DFT results

LDA gives Ag₃InCu₂Sn₂ in Amm2, No. 38 (on the lattice of Ag3AuCu2Sn2) a density of states within about 0.2 eV of the Fermi energy of 0.246 states/eV per atom.
PET-OMat-S (machine-learned potential) gives InAl₃BP₅ in R3m, No. 160 a volume of 20.1 A^3/atom.
HSE gives AgGaO₂ in I-42d, No. 122 (-1.2% uniaxial strain along [110]) an average lateral strain of 0.516 %.
HSE12s gives Sc₃Se₂S in Immm, No. 71 a calculated electronic band gap of 0.00 eV.
HSE gives LaPdGaAl in R3m, No. 160 a density of states within about 0.2 eV of the Fermi energy of 0.445 states/eV per atom and a mean carrier speed at the Fermi energy of 5.405 10⁵ m/s.
PET-OMat-S (machine-learned potential) gives Ta6AgAu3 in Amm2 an enthalpy of formation of -0.07 eV atom⁻¹.
HSE03 gives Mo2IrSi3 in P4/mmm (+3% biaxial strain in the (110) plane) a lowest zone-centre optic mode frequency (negative when imaginary) of 14.47 cm^-1.
PBEsol+D3(BJ)-ATM predicts that Al₂Se₅ in I4/m, No. 87 has a volume of 22.2 A^3/atom.